First-principles data

PBEsol ΔSCF on r2SCAN+rVV10 geometries run on am-InGaZnO4 with a surface OH concentration of 6.9 per nm², Ga atom (in CH3Ga; bonded to C, and to 3 O of the surface) of the adsorbed product of the step O-H* + O-GaMe2* → (O)2GaMe* + CH4 (earlier: GaMe3 binds at O-H and loses Me as CH4), coverage 0.86 per nm² (remark: not checked against measurements; one small patch, and a learned potential made the glass; the surface is metastable, as it has a lower form; the product may have lower forms) finished: Ga 2p3/2 binding energy shift relative to Ga bonded to 3 C in gas-phase trimethylgallium = -1.13 eV